optB88-vdW gives orthorhombic tungsten monoboride (under uniaxial strain of +1% in the [001] direction) a frequency of the lowest Γ-point optical mode (negative values denote imaginary frequencies) of 143.9 cm^-1.